Relaxed structures from a DFT study of Ru substituting for Cu at the coincidence interface of Al-terminated θ-CuAl2(001) with O-terminated α-quartz SiO2(0001)

They can include metastable forms and reference structures, such as a clean host or a free molecule. Learned potentials proposed many of the starting structures, and made any amorphous part.

A periodic cell (Al60Cu29O60RuSi25), relaxed in r2SCAN with the first 33 atoms held:
175
Lattice="6.0007 6.0007 0 -12.0015 6.0007 0 0.1169 0.6609 22.6178" pbc="T T T"
Al 0.619 3.66 0.053
Al -5.55 5.508 0.087
Al 3.239 3.536 0.199
Al -7.924 4.222 0.271
Cu -5.971 8.107 0.367
Cu 0.267 1.267 0.821
Al 4.254 6.035 0.824
Al -0.19 6.169 0.822
Cu -5.81 2.96 0.87
Al -7.875 6.956 1.012
Cu -3.74 4.125 1.244
Al -4.161 9.247 1.242
Si 0.973 8.276 19.82
Si -8.948 5.575 20.029
Si -3.844 6.82 20.084
Si -0.735 3.488 20.204
Si -7.188 10.127 20.227
O -0.461 8.734 20.315
O -10.153 6.341 20.795
O -2.442 6.659 20.939
O -5.091 6.608 21.023
O 2.003 7.923 21.016
O -8.457 9.69 21.11
O -2.273 10.514 21.092
O 0.512 3.317 21.195
O -2.027 3.926 21.155
Al -1.923 8.589 21.187
O -5.868 10.186 21.176
Cu -9.641 8.009 22.038
Al -5.25 11.638 22.083
Al -3.192 2.905 22.272
Al -2.028 5.475 22.258
Cu 2.129 6.307 22.436
Cu -2.003 7.804 1.087
Cu -9.872 5.684 1.415
Cu -1.138 3.598 1.754
Cu -4.195 6.746 1.76
Cu 1.941 7.034 1.809
Cu -7.154 9.69 1.952
Al -2.237 5.656 2.874
Al 0.854 4.785 2.997
Al -5.197 4.766 3.095
Al -6.122 7.68 3.106
Al -0.202 7.697 3.114
Al -0.274 1.628 3.165
Al 2.743 2.835 3.198
Al -3.188 2.835 3.264
Al 3.799 5.639 3.338
Al -8.064 5.736 3.293
Al -3.018 8.554 3.346
Al -5.034 10.504 3.381
Cu -10.184 6.696 4.148
Cu -7.087 3.706 4.216
Cu -1.106 3.736 4.25
Cu 1.828 6.735 4.287
Cu -4.15 6.671 4.361
Cu -7.143 9.663 4.392
Al -2.071 1.663 5.506
Al 0.933 2.696 5.476
Al -5.053 2.788 5.466
Al -3.135 4.697 5.489
Al -0.156 5.74 5.465
Al -6.165 5.773 5.502
Al -8.157 7.635 5.485
Al -3.2 10.616 5.501
Al -6.207 11.75 5.533
Al 2.741 4.635 5.611
Al -2.078 7.58 5.586
Al -5.116 8.717 5.605
Cu -1.077 3.716 6.65
Cu -1.12 9.69 6.571
Cu -10.151 6.644 6.686
Cu 1.9 6.725 6.736
Cu -4.146 6.72 6.82
Cu -7.222 9.654 6.758
Al -7.973 5.794 7.666
Al -0.195 7.596 7.736
Al -3.11 2.797 7.777
Al -0.067 1.655 7.943
Al -5.059 4.683 7.873
Al -2.158 5.676 7.949
Al -3.161 8.741 7.921
Al -5.279 10.624 7.942
Al 0.835 4.819 7.984
Al 3.869 5.737 8.002
Al -9.241 8.697 8.024
Al -6.113 7.781 8.083
Cu -1.041 9.617 8.871
Cu -1.14 3.662 9.048
Cu -10.066 6.411 9.103
Cu 1.944 6.989 9.206
Cu -4.122 6.779 9.413
Ru -7.247 9.734 9.368
Al -8.599 4.794 10.145
Al -8.061 7.43 10.129
Al -6.025 5.422 10.294
Al 0.452 8.526 10.344
Al -2.179 7.984 10.42
Al -2.523 2.38 10.585
Al 0.673 4.066 10.626
Al -5.628 11.064 10.64
Al 3.393 5.409 10.708
Al -1.9 5.253 10.771
Al -5.735 8.309 10.909
Al 1.47 1.74 11.066
O -5.448 3.993 11.555
O -2.515 9.575 11.559
O -2.884 3.916 11.702
O 1.955 5.152 11.791
O 3.949 7.022 11.807
O -4.987 9.757 11.824
O -0.462 5.015 11.886
O -11.552 6.46 11.903
O -8.912 7.553 11.875
O -6.363 7.662 12.463
Si -4.222 4.18 12.618
Si -3.646 9.584 12.731
Si -0.809 0.85 12.874
Si 0.763 5.444 12.871
Si -7.826 7.871 13.055
O -4.275 5.683 13.176
O 0.52 6.922 13.469
O -3.494 8.186 13.501
O -0.514 2.234 13.622
O -8.13 9.37 13.601
O -3.583 10.841 13.714
O -4.235 3.142 13.849
O 5.037 5.663 13.938
O 0.935 4.394 14.088
Si -3.838 6.803 14.255
O -8.064 6.891 14.316
Si 1.074 7.912 14.642
Si -7.432 10.311 14.7
Si 0.053 3.225 14.775
Si -8.793 5.597 14.905
O -2.499 6.242 14.968
O -4.991 7.096 15.341
O -6.213 9.485 15.385
O -1.214 3.925 15.465
O -7.701 4.559 15.454
O 2.158 7.061 15.471
O -0.081 8.494 15.612
O 0.952 2.395 15.809
O 3.534 4.77 15.834
O -9.853 6.046 16.032
Si -2.006 5.182 16.091
Si -5.683 8.226 16.27
Si 2.69 5.952 16.534
Si -0.879 9.625 16.468
O -3.288 4.507 16.789
Si -10.492 7.291 16.854
O -1.043 6.011 17.085
O -6.87 7.467 17.064
O 1.452 5.184 17.246
O -5.854 4.561 17.29
O -4.576 8.813 17.291
O 3.646 6.779 17.528
O -1.952 8.941 17.479
O 0.283 0.718 17.73
O -9.351 7.978 17.782
Si -4.385 4.637 17.958
Si 0.184 5.723 18.107
Si -3.357 9.229 18.232
Si -7.829 7.798 18.334
Si 4.891 6.811 18.554
O -4.053 6.052 18.683
O -3.473 10.753 18.726
O 0.739 7.045 18.801
O -4.247 3.447 19.007
O -7.143 9.111 18.963
O -0.393 4.668 19.161
O -1.144 2.187 19.373
O -7.854 6.627 19.455
O 4.702 5.614 19.596
O -3.411 8.386 19.662

A periodic cell (Al60Cu29O60RuSi25), relaxed in r2SCAN with the first 33 atoms held:
175
Lattice="6.0007 6.0007 0 -12.0015 6.0007 0 0.1169 0.6609 22.6178" pbc="T T T"
Al 0.619 3.66 0.053
Al -5.55 5.508 0.087
Al 3.239 3.536 0.199
Al -7.924 4.222 0.271
Cu -5.971 8.107 0.367
Cu 0.267 1.267 0.821
Al 4.254 6.035 0.824
Al -0.19 6.169 0.822
Cu -5.81 2.96 0.87
Al -7.875 6.956 1.012
Cu -3.74 4.125 1.244
Al -4.161 9.247 1.242
Si 0.973 8.276 19.82
Si -8.948 5.575 20.029
Si -3.844 6.82 20.084
Si -0.735 3.488 20.204
Si -7.188 10.127 20.227
O -0.461 8.734 20.315
O -10.153 6.341 20.795
O -2.442 6.659 20.939
O -5.091 6.608 21.023
O 2.003 7.923 21.016
O -8.457 9.69 21.11
O -2.273 10.514 21.092
O 0.512 3.317 21.195
O -2.027 3.926 21.155
Al -1.923 8.589 21.187
O -5.868 10.186 21.176
Cu -9.641 8.009 22.038
Al -5.25 11.638 22.083
Al -3.192 2.905 22.272
Al -2.028 5.475 22.258
Cu 2.129 6.307 22.436
Cu -2.002 7.806 1.075
Cu -9.87 5.678 1.425
Cu -1.133 3.598 1.745
Cu -4.19 6.749 1.758
Cu 1.938 7.041 1.806
Cu -7.142 9.681 1.966
Al -2.217 5.651 2.863
Al 0.874 4.773 2.974
Al -5.188 4.766 3.089
Al -6.117 7.679 3.121
Al -0.198 7.689 3.118
Al -0.236 1.642 3.154
Al -9.228 8.84 3.231
Al -3.169 2.84 3.258
Al -8.052 5.721 3.292
Al -2.973 8.557 3.326
Al 3.846 5.62 3.354
Al -5.011 10.479 3.414
Cu -7.061 3.709 4.233
Cu -1.075 3.732 4.24
Cu -10.161 6.686 4.151
Cu -4.117 6.677 4.338
Cu 1.861 6.719 4.263
Cu -7.111 9.654 4.452
Al -5.019 2.792 5.447
Al -2.032 1.651 5.471
Al 0.952 2.686 5.484
Al -3.088 4.696 5.46
Al -0.116 5.723 5.456
Al -6.128 5.772 5.49
Al -8.127 7.637 5.504
Al -3.154 10.605 5.527
Al 2.785 4.599 5.639
Al -2.008 7.592 5.561
Al -5.086 8.703 5.638
Al -6.181 11.741 5.556
Cu -1.051 3.699 6.638
Cu -1.071 9.705 6.596
Cu -10.107 6.64 6.679
Cu -4.065 6.71 6.749
Cu 1.943 6.701 6.696
Cu -7.184 9.621 6.897
Al -3.101 2.771 7.717
Al -7.893 5.844 7.671
Al -0.082 7.654 7.726
Al -0.052 1.602 7.946
Al -4.963 4.735 7.894
Al -2.068 5.702 7.9
Al -5.169 10.614 7.879
Al 0.83 4.819 7.985
Al 3.912 5.774 7.966
Al -9.286 8.695 8.035
Al -3.082 8.693 7.968
Al -5.926 7.735 8.204
Cu -0.952 9.652 8.886
Cu -1.162 3.609 9.013
Cu -10 6.375 9.101
Cu 1.966 6.984 9.178
Ru -3.888 6.687 9.443
Cu -7.252 9.781 9.421
Al -7.958 7.408 10.095
Al -8.431 4.849 10.205
Al -5.813 5.348 10.34
Al 0.42 8.428 10.418
Al -2.165 8.079 10.474
Al -2.513 2.365 10.575
Al 0.581 4.091 10.588
Al -5.526 11.068 10.594
Al -2.117 5.204 10.695
Al 3.293 5.522 10.679
Al -5.425 8.036 10.94
Al 1.493 1.778 10.994
O -5.41 3.914 11.61
O -2.469 9.655 11.629
O -4.975 9.711 11.741
O -2.86 3.808 11.763
O -0.55 5.108 11.785
O 1.894 5.166 11.772
O 3.977 6.977 11.78
O -8.857 7.659 11.779
O -11.505 6.459 11.869
O -6.334 7.645 12.439
Si -4.191 4.111 12.674
Si -3.668 9.586 12.725
Si -0.77 0.821 12.843
Si 0.668 5.471 12.815
Si -7.801 7.875 13.008
O -4.257 5.613 13.239
O 0.463 6.934 13.464
O -3.528 8.159 13.454
O -0.525 2.206 13.601
O -8.096 9.363 13.582
O -3.681 10.807 13.754
O -4.205 3.089 13.913
O 5.083 5.639 13.912
O 0.848 4.403 14.019
O -8.106 6.855 14.218
Si -3.833 6.79 14.259
Si 0.018 3.222 14.742
Si 1.036 7.88 14.664
Si -7.412 10.306 14.688
Si -8.828 5.595 14.884
O -2.48 6.275 14.985
O -4.986 7.098 15.341
O -1.255 3.907 15.438
O -7.723 4.573 15.442
O -6.202 9.482 15.385
O 2.085 7.002 15.501
O -0.121 8.494 15.61
O 0.944 2.428 15.786
O 3.536 4.766 15.805
O -9.85 6.088 16.023
Si -1.999 5.184 16.085
Si -5.682 8.223 16.273
Si 2.69 5.92 16.546
Si -0.897 9.639 16.459
O -3.285 4.528 16.793
Si -10.497 7.331 16.84
O -0.997 5.985 17.061
O -6.883 7.471 17.05
O -5.857 4.569 17.271
O 1.49 5.136 17.301
O -4.584 8.809 17.301
O 3.658 6.77 17.509
O -1.963 8.957 17.479
O 0.286 0.748 17.719
O -9.355 8.011 17.771
Si -4.392 4.643 17.953
Si 0.205 5.709 18.115
Si -3.365 9.233 18.238
Si -7.836 7.806 18.326
Si 4.895 6.816 18.547
O -4.064 6.057 18.683
O -3.487 10.755 18.73
O 0.746 7.044 18.797
O -4.257 3.45 19
O -7.141 9.11 18.962
O -0.404 4.677 19.172
O -1.151 2.19 19.369
O -7.864 6.63 19.44
O 4.712 5.613 19.585
O -3.41 8.387 19.665

A periodic cell (Al60Cu29O60RuSi25), relaxed in r2SCAN with the first 33 atoms held:
175
Lattice="6.0007 6.0007 0 -12.0015 6.0007 0 0.1169 0.6609 22.6178" pbc="T T T"
Al 0.619 3.66 0.053
Al -5.55 5.508 0.087
Al 3.239 3.536 0.199
Al -7.924 4.222 0.271
Cu -5.971 8.107 0.367
Cu 0.267 1.267 0.821
Al 4.254 6.035 0.824
Al -0.19 6.169 0.822
Cu -5.81 2.96 0.87
Al -7.875 6.956 1.012
Cu -3.74 4.125 1.244
Al -4.161 9.247 1.242
Si 0.973 8.276 19.82
Si -8.948 5.575 20.029
Si -3.844 6.82 20.084
Si -0.735 3.488 20.204
Si -7.188 10.127 20.227
O -0.461 8.734 20.315
O -10.153 6.341 20.795
O -2.442 6.659 20.939
O -5.091 6.608 21.023
O 2.003 7.923 21.016
O -8.457 9.69 21.11
O -2.273 10.514 21.092
O 0.512 3.317 21.195
O -2.027 3.926 21.155
Al -1.923 8.589 21.187
O -5.868 10.186 21.176
Cu -9.641 8.009 22.038
Al -5.25 11.638 22.083
Al -3.192 2.905 22.272
Al -2.028 5.475 22.258
Cu 2.129 6.307 22.436
Cu -2.006 7.808 1.089
Cu -9.879 5.69 1.429
Cu -1.147 3.604 1.738
Cu -4.201 6.746 1.77
Cu 1.941 7.032 1.811
Cu -7.156 9.679 1.948
Al -2.231 5.649 2.87
Al 0.855 4.773 2.993
Al -0.302 1.626 3.138
Al -5.195 4.761 3.102
Al -6.139 7.674 3.112
Al -0.203 7.689 3.112
Al 2.75 2.837 3.183
Al -3.199 2.834 3.264
Al 3.802 5.619 3.341
Al -8.06 5.716 3.276
Al -3.026 8.556 3.35
Al -5.069 10.481 3.372
Cu -10.193 6.681 4.088
Cu -7.087 3.693 4.217
Cu -1.115 3.728 4.236
Cu 1.831 6.728 4.281
Cu -4.155 6.672 4.36
Cu -7.156 9.65 4.417
Al 0.916 2.689 5.416
Al -2.066 1.658 5.495
Al -5.057 2.776 5.462
Al -3.128 4.687 5.479
Al -0.133 5.711 5.459
Al -6.179 5.765 5.498
Al -8.163 7.647 5.479
Al -3.193 10.59 5.475
Al -6.244 11.734 5.508
Al 2.744 4.593 5.627
Al -2.045 7.556 5.571
Al -5.135 8.713 5.617
Cu -10.178 6.639 6.546
Cu -1.062 3.688 6.632
Cu -1.116 9.681 6.579
Cu 1.909 6.704 6.725
Cu -4.132 6.707 6.792
Cu -7.256 9.634 6.874
Al -7.976 5.785 7.669
Al -0.156 7.561 7.728
Al -3.116 2.799 7.761
Al -5.058 4.689 7.844
Al -5.244 10.586 7.842
Al -2.153 5.71 7.936
Al -3.108 8.707 7.916
Al -0.023 1.672 8.018
Al 0.899 4.755 7.957
Al 3.909 5.749 7.968
Al -9.269 8.574 8.032
Al -6.1 7.762 8.098
Cu -0.978 9.559 8.884
Cu -1.181 3.733 8.992
Ru -10.044 6.314 9.057
Cu 2.043 6.936 9.202
Cu -4.121 6.806 9.364
Cu -7.241 9.73 9.45
Al -8.605 4.688 10.13
Al -8.019 7.262 10.122
Al -5.966 5.369 10.287
Al 0.576 8.503 10.295
Al -2.116 7.927 10.412
Al 0.628 3.866 10.51
Al -2.41 2.448 10.572
Al -5.492 11.111 10.65
Al -1.743 5.297 10.819
Al 3.364 5.539 10.758
Al -5.628 8.128 10.907
Al -10.444 7.618 11.076
O -5.333 3.944 11.512
O -2.487 9.493 11.557
O -2.762 3.964 11.74
O 4.12 7.094 11.721
O -0.212 4.981 11.793
O -8.797 7.603 11.842
O -4.981 9.683 11.752
O 2.302 5.291 12.133
O -11.444 6.41 12.054
O -6.291 7.635 12.493
Si -4.143 4.145 12.62
Si -3.651 9.526 12.699
Si -0.755 0.857 12.905
Si 0.918 5.415 12.906
Si -7.758 7.848 13.071
O -4.291 5.623 13.222
O 0.475 6.863 13.508
O -3.513 8.13 13.468
O -8.065 9.329 13.638
O -0.531 2.245 13.659
O -3.589 10.778 13.688
O -4.183 3.057 13.803
O 4.986 5.681 13.961
O 0.957 4.356 14.129
O -8.059 6.83 14.282
Si -3.852 6.775 14.267
Si 1.078 7.872 14.631
Si -7.422 10.314 14.726
Si 0.05 3.22 14.811
Si -8.81 5.553 14.88
O -2.503 6.245 14.984
O -4.998 7.1 15.347
O -6.182 9.515 15.417
O -1.213 3.932 15.495
O -7.723 4.526 15.455
O 2.157 7.032 15.48
O -0.052 8.509 15.601
O 0.925 2.374 15.851
O 3.533 4.736 15.865
O -9.871 6.027 15.997
Si -2.005 5.189 16.107
Si -5.673 8.236 16.283
Si 2.691 5.93 16.545
Si -0.871 9.616 16.464
O -3.292 4.513 16.796
Si -10.498 7.254 16.858
O -1.045 6.023 17.099
O -6.865 7.475 17.066
O -5.86 4.568 17.286
O 1.451 5.17 17.265
O -4.557 8.799 17.305
O 3.65 6.766 17.532
O -1.931 8.926 17.489
O -11.71 6.67 17.747
O -9.351 7.937 17.781
Si -4.393 4.642 17.959
Si 0.184 5.725 18.114
Si -3.337 9.224 18.236
Si -7.828 7.792 18.336
Si 4.894 6.802 18.558
O -4.059 6.058 18.683
O -3.457 10.751 18.721
O 0.747 7.048 18.801
O -4.254 3.455 19.013
O -7.154 9.116 18.959
O -0.401 4.682 19.177
O -1.129 2.19 19.36
O -7.848 6.629 19.466
O 4.692 5.621 19.618
O -3.402 8.388 19.671

A periodic cell (Al60Cu29O60RuSi25), relaxed in r2SCAN with the first 33 atoms held:
175
Lattice="6.0007 6.0007 0 -12.0015 6.0007 0 0.1169 0.6609 22.6178" pbc="T T T"
Al 0.619 3.66 0.053
Al -5.55 5.508 0.087
Al 3.239 3.536 0.199
Al -7.924 4.222 0.271
Cu -5.971 8.107 0.367
Cu 0.267 1.267 0.821
Al 4.254 6.035 0.824
Al -0.19 6.169 0.822
Cu -5.81 2.96 0.87
Al -7.875 6.956 1.012
Cu -3.74 4.125 1.244
Al -4.161 9.247 1.242
Si 0.973 8.276 19.82
Si -8.948 5.575 20.029
Si -3.844 6.82 20.084
Si -0.735 3.488 20.204
Si -7.188 10.127 20.227
O -0.461 8.734 20.315
O -10.153 6.341 20.795
O -2.442 6.659 20.939
O -5.091 6.608 21.023
O 2.003 7.923 21.016
O -8.457 9.69 21.11
O -2.273 10.514 21.092
O 0.512 3.317 21.195
O -2.027 3.926 21.155
Al -1.923 8.589 21.187
O -5.868 10.186 21.176
Cu -9.641 8.009 22.038
Al -5.25 11.638 22.083
Al -3.192 2.905 22.272
Al -2.028 5.475 22.258
Cu 2.129 6.307 22.436
Cu -2.001 7.806 1.083
Cu -9.869 5.679 1.419
Cu -1.146 3.586 1.748
Cu -4.184 6.738 1.756
Cu 1.945 7.034 1.801
Cu -7.149 9.673 1.948
Al -2.213 5.647 2.882
Al 0.849 4.762 2.971
Al -5.201 4.752 3.09
Al -6.116 7.669 3.098
Al -0.199 7.695 3.105
Al -0.267 1.608 3.161
Al 2.756 2.834 3.218
Al -3.188 2.836 3.259
Al 3.822 5.597 3.333
Al -8.057 5.71 3.281
Al -3.003 8.536 3.34
Al -5.034 10.482 3.389
Cu -10.17 6.673 4.131
Cu -7.081 3.688 4.232
Cu 1.847 6.712 4.246
Cu -1.1 3.706 4.251
Cu -4.138 6.65 4.342
Cu -7.122 9.636 4.42
Al -0.139 5.706 5.422
Al -2.05 1.649 5.477
Al 0.937 2.675 5.47
Al -5.043 2.751 5.459
Al -3.125 4.662 5.492
Al -6.146 5.731 5.498
Al -8.122 7.617 5.496
Al -3.177 10.575 5.495
Al 2.798 4.58 5.601
Al -2.046 7.539 5.583
Al -5.102 8.686 5.606
Al -6.207 11.729 5.55
Cu -10.131 6.613 6.644
Cu 1.936 6.688 6.636
Cu -1.09 9.637 6.59
Cu -1.075 3.677 6.661
Cu -4.127 6.679 6.787
Cu -7.179 9.658 6.859
Al -7.948 5.754 7.649
Al -5.016 4.612 7.824
Al 0.933 4.746 7.815
Al -0.109 7.507 7.774
Al -3.024 2.622 7.884
Al -3.11 8.661 7.925
Al -5.129 10.57 7.871
Al -0.028 1.649 7.969
Al -2.175 5.617 7.966
Al -6.098 7.713 8.044
Al -9.21 8.618 7.979
Al 3.891 5.724 8.055
Cu -0.988 9.514 8.892
Cu -1.047 3.698 9.064
Cu -10.027 6.396 9.069
Cu -4.142 6.752 9.35
Ru 1.924 6.774 9.263
Cu -7.155 9.686 9.39
Al -8.594 4.685 10.094
Al -7.962 7.261 10.083
Al -5.971 5.305 10.269
Al 0.896 4.407 10.426
Al -2.183 7.882 10.445
Al 0.531 8.395 10.385
Al -2.498 2.415 10.572
Al -5.565 11.168 10.595
Al -5.571 8.188 10.844
Al 1.567 1.958 10.917
Al -1.678 5.248 10.903
Al 3.24 5.728 11.012
O -5.355 3.94 11.525
O -2.519 9.527 11.545
O -8.812 7.665 11.739
O -4.992 9.777 11.725
O -2.774 3.974 11.754
O -11.393 6.594 11.819
O 4.15 7.203 11.835
O -0.143 5.037 11.906
O -6.302 7.659 12.383
O 2.381 5.429 12.517
Si -4.159 4.179 12.621
Si -3.676 9.589 12.693
Si -0.612 0.92 12.865
Si -7.762 7.892 12.977
Si 0.902 5.503 13.089
O -4.296 5.676 13.186
O -3.562 8.191 13.464
O 0.381 6.958 13.608
O -8.022 9.371 13.566
O -0.269 2.244 13.675
O -3.611 10.834 13.689
O -4.21 3.129 13.834
O 5.216 5.659 13.842
O -8.057 6.869 14.186
O 0.885 4.488 14.346
Si -3.878 6.818 14.25
Si -7.371 10.372 14.64
Si 1.037 7.974 14.686
Si 0.009 3.266 14.892
Si -8.837 5.647 14.859
O -2.54 6.293 14.992
O -5.041 7.126 15.319
O -1.394 3.879 15.376
O -6.199 9.544 15.412
O -7.785 4.641 15.527
O 2.108 7.144 15.55
O -0.091 8.632 15.633
O 3.555 4.883 15.71
O -9.916 6.189 15.926
O 0.784 2.498 16.061
Si -2.054 5.18 16.068
Si -5.702 8.258 16.27
Si 2.709 5.993 16.518
Si -0.923 9.706 16.506
O -3.351 4.546 16.779
Si -10.529 7.318 16.915
O -0.995 5.933 17.027
O -6.9 7.496 17.045
O 1.526 5.187 17.285
O -4.587 8.802 17.306
O -5.915 4.635 17.357
O 3.703 6.787 17.504
O -1.966 8.947 17.495
O -11.673 6.629 17.818
O -9.357 7.974 17.823
Si -4.42 4.658 17.97
Si 0.213 5.705 18.094
Si -3.371 9.23 18.243
Si -7.828 7.799 18.343
Si 4.905 6.796 18.573
O -4.048 6.066 18.686
O -3.478 10.759 18.723
O 0.718 7.05 18.793
O -4.26 3.454 19.002
O -7.132 9.111 18.967
O -0.382 4.667 19.161
O -1.131 2.184 19.374
O -7.844 6.623 19.46
O 4.658 5.618 19.625
O -3.417 8.393 19.677

A periodic cell (Al60Cu29O60RuSi25), relaxed in r2SCAN with the first 33 atoms held:
175
Lattice="6.0007 6.0007 0 -12.0015 6.0007 0 0.1169 0.6609 22.6178" pbc="T T T"
Al 0.619 3.66 0.053
Al -5.55 5.508 0.087
Al 3.239 3.536 0.199
Al -7.924 4.222 0.271
Cu -5.971 8.107 0.367
Cu 0.267 1.267 0.821
Al 4.254 6.035 0.824
Al -0.19 6.169 0.822
Cu -5.81 2.96 0.87
Al -7.875 6.956 1.012
Cu -3.74 4.125 1.244
Al -4.161 9.247 1.242
Si 0.973 8.276 19.82
Si -8.948 5.575 20.029
Si -3.844 6.82 20.084
Si -0.735 3.488 20.204
Si -7.188 10.127 20.227
O -0.461 8.734 20.315
O -10.153 6.341 20.795
O -2.442 6.659 20.939
O -5.091 6.608 21.023
O 2.003 7.923 21.016
O -8.457 9.69 21.11
O -2.273 10.514 21.092
O 0.512 3.317 21.195
O -2.027 3.926 21.155
Al -1.923 8.589 21.187
O -5.868 10.186 21.176
Cu -9.641 8.009 22.038
Al -5.25 11.638 22.083
Al -3.192 2.905 22.272
Al -2.028 5.475 22.258
Cu 2.129 6.307 22.436
Cu -2.001 7.806 1.085
Cu -9.87 5.679 1.412
Cu -1.137 3.611 1.733
Cu -4.201 6.757 1.758
Cu 1.936 7.038 1.798
Cu -7.155 9.703 1.972
Al -2.229 5.675 2.854
Al 0.887 4.801 2.955
Al -0.243 1.645 3.148
Al -5.165 4.767 3.116
Al -6.128 7.698 3.112
Al -0.209 7.699 3.125
Al -3.176 2.835 3.236
Al 2.764 2.854 3.239
Al -8.07 5.739 3.288
Al -2.99 8.562 3.338
Al 3.835 5.652 3.359
Al -5.03 10.503 3.403
Cu -7.077 3.727 4.222
Cu -1.084 3.757 4.181
Cu -10.169 6.697 4.166
Cu 1.85 6.745 4.264
Cu -4.145 6.696 4.353
Cu -7.128 9.678 4.449
Al -5.027 2.811 5.443
Al -3.11 4.718 5.447
Al -0.125 5.765 5.411
Al -2.055 1.684 5.451
Al 0.952 2.694 5.46
Al -6.157 5.779 5.491
Al -8.132 7.654 5.523
Al -3.184 10.623 5.504
Al 2.755 4.627 5.633
Al -2.061 7.572 5.588
Al -5.105 8.716 5.633
Al -6.203 11.775 5.572
Cu -1.032 3.731 6.516
Cu -1.112 9.699 6.572
Cu -10.141 6.655 6.699
Cu 1.929 6.752 6.714
Cu -4.132 6.71 6.812
Cu -7.19 9.681 6.885
Al -3.018 2.84 7.739
Al -7.941 5.801 7.674
Al -0.129 7.612 7.7
Al -5.054 4.677 7.834
Al -3.118 8.692 7.939
Al -5.15 10.595 7.887
Al -0.066 1.681 8.018
Al 0.879 4.811 7.952
Al -2.146 5.688 7.959
Al 3.856 5.746 7.985
Al -9.227 8.643 8.024
Al -6.101 7.767 8.107
Cu -0.983 9.557 8.875
Ru -1.076 3.758 9.021
Cu -10.051 6.372 9.12
Cu 2.03 7.058 9.18
Cu -4.14 6.79 9.397
Cu -7.29 9.745 9.458
Al -8.619 4.664 10.08
Al -8.005 7.265 10.115
Al -6 5.346 10.294
Al -2.143 7.909 10.441
Al 0.473 8.462 10.383
Al -2.412 2.49 10.612
Al -5.599 11.088 10.604
Al 3.294 5.604 10.717
Al 0.535 3.954 10.779
Al -1.828 5.205 10.858
Al -5.628 8.152 10.892
Al -10.471 7.705 11.09
O -2.525 9.524 11.543
O -5.448 3.943 11.581
O -5 9.729 11.739
O -2.892 3.926 11.796
O 1.918 5.15 11.791
O 3.963 7.032 11.844
O -8.826 7.527 11.842
O -11.534 6.426 11.912
O -0.495 4.951 12.109
O -6.313 7.67 12.471
Si -4.243 4.174 12.667
Si -3.674 9.569 12.696
Si -0.778 0.841 12.892
Si 0.793 5.429 12.952
Si -7.78 7.853 13.055
O -4.34 5.684 13.204
O 0.565 6.921 13.511
O -3.545 8.183 13.487
O -0.445 2.218 13.635
O -8.103 9.35 13.596
O -3.6 10.832 13.675
O -4.254 3.165 13.92
O 5.046 5.653 13.951
O 1.03 4.383 14.168
Si -3.863 6.804 14.261
O -8.044 6.856 14.294
Si 1.081 7.915 14.692
Si -7.429 10.301 14.707
Si 0.08 3.228 14.795
Si -8.805 5.575 14.879
O -2.512 6.254 14.962
O -1.216 3.944 15.414
O -7.73 4.528 15.447
O -4.995 7.097 15.365
O -6.21 9.481 15.398
O 2.166 7.069 15.52
O -0.096 8.472 15.647
O 3.53 4.756 15.835
O 0.917 2.393 15.873
O -9.864 6.048 15.997
Si -2.004 5.186 16.073
Si -5.685 8.227 16.289
Si -0.888 9.623 16.476
Si 2.698 5.936 16.554
O -3.277 4.509 16.788
Si -10.495 7.266 16.868
O -1.028 5.999 17.067
O -6.872 7.463 17.074
O -5.853 4.571 17.274
O 1.465 5.168 17.273
O -4.58 8.818 17.307
O 3.668 6.757 17.537
O -1.952 8.943 17.499
O -11.7 6.668 17.754
O -9.35 7.95 17.791
Si -4.384 4.64 17.95
Si 0.185 5.721 18.109
Si -3.359 9.232 18.243
Si -7.829 7.793 18.344
Si 4.905 6.8 18.566
O -4.054 6.055 18.68
O -3.471 10.76 18.723
O 0.736 7.049 18.795
O -4.254 3.449 19.001
O -7.151 9.119 18.957
O -0.404 4.679 19.169
O -1.127 2.191 19.359
O -7.846 6.628 19.469
O 4.697 5.623 19.624
O -3.414 8.391 19.672
